Simulation summary

With r²SCAN, we obtain for ScNbFeGe2 (C2/m) a formation energy from the elements of -0.43 eV per atom. Calculations on Sc2InGaO6 (R-3) with MACE-MPA-0+D3(BJ) (machine-learned potential) yield a formation energy from the elements of -2.73 eV per atom. Calculations on MnCo3Pt7Ni5 (Imm2) with optPBE-vdW (remark: doubtful: it includes the strain energy of another functional's geometry) yield a formation energy from the elements of -0.07 eV per atom. Calculations on ordered Ta0.75Nb0.25C (R-3m) with r²SCAN+SOC yield a formation energy from the elements of -0.73 eV per atom.